Calculated properties

gas-phase protolysis SiH(N(CH3)2)(NH2)2 + NH3 → Si(N(CH3)2)(NH2)3 + H2
functional: ωB97X-D3(BJ)
Si-N bond length in the first product (bond formed by the reaction): 1.72 Å
MBO(Si–N) for the new bond in the first product: 1.22
Hirshfeld charge q(Si) in the first product: 0.47 e
distance between the two newly bonded H atoms in the second product: 0.76 Å
Mayer BO (new H-H bond, product 2): 1.00

fifth intermediate in the aqueous cleavage of the Si-N bond of Si(NH2)2(OH)-NHSiH3 (a cluster model of silicon nitride) by H3PO4, 4 further explicit waters, etchant at 1 mol/L, associative path; at this point: adduct
functional: B3LYP-D4/C-PCM
Si–N distance to the leaving group: 1.972 Å

SiH(OH)2-NHSiH3 cluster (model of silicon nitride) at the second transition state of aqueous Si-N cleavage by H3PO4 with H3O⁺, 3 further explicit waters, etchant at 1 mol/L, its parts already together, associative path; at this point: Si-N breaks
functional: B3LYP-D4/C-PCM
Si–N distance to the leaving group: 2.521 Å
absolute value of the imaginary frequency: 75 1/cm

transition state of the gas-phase protolysis SiH(N(CH3)2)3 + CH3SH → SiH(N(CH3)2)2(SCH3) + HN(CH3)2, singlet path
functional: ωB97X-D3(BJ)
r(Si–N) for the bond being broken: 1.86 Å
Mayer bond order of the breaking Si–N bond: 0.77
r(H–S) for the bond being broken: 1.93 Å
Mayer bond order of the breaking H–S bond: 0.43
bond-forming Si···S distance: 3.05 Å
forming-bond Si-S Mayer BO: 0.34

second intermediate formed during Si–N scission of Si(NH2)3-NH2 (Si3N4 cluster model) by aqueous H3PO4, 4 further explicit waters, etchant at 1 mol/L, associative path; at this point: adduct
functional: B3LYP-D4/C-PCM
Si–N distance to the leaving group: 1.759 Å
new-bond length d(Si–O): 1.663 Å
angle of the new bond relative to the bond to the leaving group: 115 °

the eighth transition state in the aqueous cleavage of the Si-N bond of Si(NH2)2-NH in the ring Si(NH2)2NH(SiH2NH)3 (a cluster model of silicon nitride) by water (helped by H3PO4), 3 further explicit waters, etchant at 1 mol/L, associative path; at this point: Si-N breaks
functional: B3LYP-D4/C-PCM
Si–N distance to the leaving group: 2.537 Å
absolute value of the imaginary frequency: 129 1/cm

third intermediate in breaking the Si-N bond of the SiCN model cluster SiF3-N(CH3)SiH3 with HF2⁻ ions in water, 3 further explicit waters, etchant at 1 mol/L, associative path; at this point: adduct
functional: B3LYP-D4/C-PCM
Si–N distance to the leaving group: 1.983 Å
new-bond length d(Si–O): 1.799 Å
angle of the new bond relative to the bond to the leaving group: 88 °

homogeneous gas-phase protolytic reaction between SiH3N(CH3)2 and (CH3)3CNH2 producing SiH3NHC(CH3)3 and HN(CH3)2
functional: ωB97X-D3(BJ)
Si–N bond distance (reacting bond, first reactant): 1.72 Å
Mayer bond index for the Si-N bond that reacts in the first reactant: 1.11
Si partial charge in the first reactant (Hirshfeld scheme): 0.34 e
bond distance d(H–N) (reactant 2, reacting bond): 1.02 Å
Mayer bond order of the reacting H-N bond in the second reactant: 0.99

the first transition state in the aqueous cleavage of the Si-N bond of Si(CH3)2(NH2)-NHSiH3 (a cluster model of SiCN) by H2PO4⁻, 3 further explicit waters, etchant at 1 mol/L, associative path; at this point: Si-O forms
functional: B3LYP-D4/C-PCM
Si–N distance to the leaving group: 1.713 Å
absolute value of the imaginary frequency: 47 1/cm
d(Si–O) of the forming bond: 2.669 Å
angle of the bond being formed to the leaving-group bond: 81 °

third reaction intermediate for H3PO4-induced rupture of the Si-N bond in a Si(NH2)2(OH)-NHSiH3 cluster representing silicon nitride, in aqueous solution, 3 further explicit waters, etchant at 1 mol/L, associative path; at this point: adduct
functional: B3LYP-D4/C-PCM
Si–N distance to the leaving group: 1.763 Å

third transition state in the aqueous cleavage of the Si-N bond of Si(NHSiH3)(NH2)2-NHSiH3 (a cluster model of silicon nitride) by HF2⁻ with NH4⁺, 3 further explicit waters, etchant at 1 mol/L, its parts already together, associative path; at this point: Si-F forms
functional: B3LYP-D4/C-PCM
Si–N distance to the leaving group: 1.735 Å
absolute value of the imaginary frequency: 79 1/cm
d(Si–F) of the forming bond: 2.558 Å
angle of the bond being formed to the leaving-group bond: 167 °

intermediate 1 for H3O⁺-assisted hydrolytic cleavage of the Si-N bond of SiF3-NHSi(OH)3 (Si₃N₄ model cluster) in aqueous solution, 3 further explicit waters, etchant at 1 mol/L, associative path; at this point: adduct
functional: B3LYP-D4/C-PCM
Si–N distance to the leaving group: 1.708 Å
new-bond length d(Si–O): 1.932 Å
angle of the new bond relative to the bond to the leaving group: 89 °

third transition state for Si–N bond breaking in silicon nitride wet etching by aqueous H3PO4 (cluster model Si(NHSiH3)2(NH2)-NH2), 3 further explicit waters, etchant at 1 mol/L, associative path; at this point: Si-N breaks
functional: B3LYP-D4/C-PCM
Si–N distance to the leaving group: 2.799 Å
absolute value of the imaginary frequency: 84 1/cm

intermediate in the aqueous cleavage of the Si-N bond of Si(SiH3)3-NHSiH3 (a cluster model of silicon-rich nitride) by HF, 3 further explicit waters, etchant at 1 mol/L, associative path; at this point: adduct
functional: B3LYP-D4/C-PCM
Si–N distance to the leaving group: 2.232 Å
new-bond length d(Si–F): 1.793 Å
angle of the new bond relative to the bond to the leaving group: 176 °

fourth transition state in the aqueous cleavage of the Si-N bond of Si(OSiH3)2(NH2)-NHSiH3 (a cluster model of silicon oxynitride) by water (helped by NH3), 3 further explicit waters, etchant at 1 mol/L, associative path; at this point: H transfer
functional: B3LYP-D4/C-PCM
Si–N distance to the leaving group: 1.900 Å
absolute value of the imaginary frequency: 1116 1/cm

first transition state in the aqueous cleavage of the Si-N bond of Si(CH3)2(NH2)-NHSiH3 (a cluster model of SiCN) by F⁻ with NH4⁺, 3 further explicit waters, etchant at 1 mol/L, its parts already together, associative path; at this point: Si-F forms and H transfer
functional: B3LYP-D4/C-PCM
Si–N distance to the leaving group: 1.955 Å
absolute value of the imaginary frequency: 1083 1/cm
d(Si–F) of the forming bond: 1.910 Å
angle of the bond being formed to the leaving-group bond: 173 °

fifth intermediate in the aqueous cleavage of the Si-N bond of Si(OSiH3)(NH2)2-NHSiH3 (a cluster model of silicon oxynitride) by H2F3⁻, 3 further explicit waters, etchant at 1 mol/L, associative path; at this point: adduct
functional: B3LYP-D4/C-PCM
Si–N distance to the leaving group: 2.012 Å

the first transition state in the aqueous cleavage of the Si-N bond of SiF3-NHSi(CH3)3 (a cluster model of SiCN) by HF2⁻, 3 further explicit waters, etchant at 1 mol/L, associative path; at this point: Si-F forms and H transfer
functional: B3LYP-D4/C-PCM
Si–N distance to the leaving group: 1.680 Å
absolute value of the imaginary frequency: 153 1/cm
d(Si–F) of the forming bond: 2.330 Å
angle of the bond being formed to the leaving-group bond: 82 °

first activated complex formed as H3PO4 breaks the Si–N bond of Si(OH)3–NHSiH3 (a cluster mimicking silicon nitride) in aqueous medium, 6 further explicit waters, etchant at 1 mol/L, associative path; at this point: Si-O forms
functional: B3LYP-D4/C-PCM
Si–N distance to the leaving group: 1.862 Å
absolute value of the imaginary frequency: 138 1/cm
d(Si–O) of the forming bond: 2.364 Å
angle of the bond being formed to the leaving-group bond: 175 °

second intermediate species in Si–N bond rupture through attack of H2F3⁻ on Si(NH2)F2-N(SiH3)2 (a molecular model of silicon nitride) in aqueous medium, 3 further explicit waters, etchant at 1 mol/L, associative path; at this point: adduct
functional: B3LYP-D4/C-PCM
Si–N distance to the leaving group: 1.729 Å

sixth transition state in the aqueous cleavage of the Si-N bond of Si(CH3)(NH2)2-NHSiH3 (a cluster model of SiCN) by H2F3⁻, 3 further explicit waters, etchant at 1 mol/L, associative path; at this point: Si-N breaks
functional: B3LYP-D4/C-PCM
Si–N distance to the leaving group: 2.626 Å
absolute value of the imaginary frequency: 95 1/cm

the second transition state in the aqueous cleavage of the Si-N bond of Si(OH)3-N(CH3)SiH3 (a cluster model of SiCN) by OH⁻, 3 further explicit waters, etchant at 1 mol/L, associative path; at this point: H transfer
functional: B3LYP-D4/C-PCM
Si–N distance to the leaving group: 1.944 Å
absolute value of the imaginary frequency: 1066 1/cm

fourth intermediate in the aqueous cleavage of the Si-N bond of Si(NHSiH3)(OH)2-NHSiH3 (a cluster model of silicon nitride) by acid hydrolysis with H3O⁺, 3 further explicit waters, etchant at 1 mol/L, associative path; at this point: adduct
functional: B3LYP-D4/C-PCM
Si–N distance to the leaving group: 1.991 Å

the product complex of the gas-phase reaction Si(CH3)3(NHSi(CH3)3) + Si(NH2)(OSiH3)3 → Si(CH3)3(NH2) + Si(CH3)3(NHSi(OSiH3)3), singlet; second reactant: a molecular model of an amino group on oxide; surface modeled: silicon oxynitride
functional: ωB97X-D3(BJ)
Si-N distance (shorter bond that the reaction breaks): 3.80 Å
Si-N Mayer bond order (shorter bond that the reaction breaks): 0.00
Si-N distance (longer bond that the reaction breaks): 3.95 Å
Si-N Mayer bond order (longer bond that the reaction breaks): 0.00
r(Si–N) for the shorter of the bonds formed in the reaction: 1.68 Å
bond order from Mayer analysis of the shorter Si–N bond formed on going from reactants to products: 1.28

second saddle point along the path for aqueous-phase Si–N cleavage by HF2⁻ in a SiF3–N(SiH3)2 cluster representing silicon nitride, 1 further explicit water, etchant at 1 mol/L, associative path; at this point: Si-O forms and 2 H transfers
functional: B3LYP-D4/C-PCM
Si–N distance to the leaving group: 1.810 Å
absolute value of the imaginary frequency: 86 1/cm
d(Si–O) of the forming bond: 2.903 Å
angle of the bond being formed to the leaving-group bond: 83 °

the fourth transition state in the aqueous cleavage of the Si-N bond of SiF2-NH in the ring SiF2NH(SiH2NH)3 (a cluster model of silicon nitride) by F⁻, 3 further explicit waters, etchant at 1 mol/L, associative path; at this point: Si-N breaks
functional: B3LYP-D4/C-PCM
Si–N distance to the leaving group: 2.868 Å
absolute value of the imaginary frequency: 72 1/cm

third transition state in the aqueous cleavage of the Si-N bond of Si(CH3)(OH)2-NHSiH3 (a cluster model of SiCN) by water (helped by NH3), 3 further explicit waters, etchant at 1 mol/L, associative path; at this point: Si-N breaks
functional: B3LYP-D4/C-PCM
Si–N distance to the leaving group: 2.346 Å
absolute value of the imaginary frequency: 105 1/cm

the seventh transition state in the aqueous cleavage of the Si-N bond of Si(NH2)F2-N(SiH3)2 (a cluster model of silicon nitride) by water (helped by NH3), 3 further explicit waters, etchant at 1 mol/L, associative path; at this point: Si-N breaks
functional: B3LYP-D4/C-PCM
Si–N distance to the leaving group: 2.540 Å
absolute value of the imaginary frequency: 83 1/cm

the first transition state in the aqueous cleavage of the Si-N bond of SiF2-NH in the ring SiF2NH(SiH2NH)3 (a cluster model of silicon nitride) by HF2⁻, 3 further explicit waters, etchant at 1 mol/L, associative path; at this point: Si-F forms
functional: B3LYP-D4/C-PCM
Si–N distance to the leaving group: 1.701 Å
absolute value of the imaginary frequency: 125 1/cm
d(Si–F) of the forming bond: 2.350 Å
angle of the bond being formed to the leaving-group bond: 82 °

the first transition state in the aqueous cleavage of the Si-N bond of SiF3-NHSiH3 (a cluster model of silicon nitride) by HF2⁻, 6 further explicit waters, etchant at 1 mol/L, associative path; at this point: Si-O forms
functional: B3LYP-D4/C-PCM
remark: the vibrations don't confirm a saddle
Si–N distance to the leaving group: 1.663 Å
absolute value of the imaginary frequency: 18 1/cm
d(Si–O) of the forming bond: 3.370 Å
angle of the bond being formed to the leaving-group bond: 75 °

sixth transition state in the aqueous cleavage of the Si-N bond of Si(NH2)2(OH)-N(SiH3)2 (a cluster model of silicon nitride) by HF2⁻ with NH4⁺, 3 further explicit waters, etchant at 1 mol/L, its parts already together, associative path; at this point: Si-N breaks
functional: B3LYP-D4/C-PCM
Si–N distance to the leaving group: 2.763 Å
absolute value of the imaginary frequency: 66 1/cm

second intermediate in the aqueous cleavage of the Si-N bond of Si(NH2)F2-NHSiH3 (a cluster model of silicon nitride) by H3PO4 with H3O⁺, 3 further explicit waters, etchant at 1 mol/L, its parts already together, associative path; at this point: adduct
functional: B3LYP-D4/C-PCM
Si–N distance to the leaving group: 1.922 Å
new-bond length d(Si–O): 1.650 Å
angle of the new bond relative to the bond to the leaving group: 92 °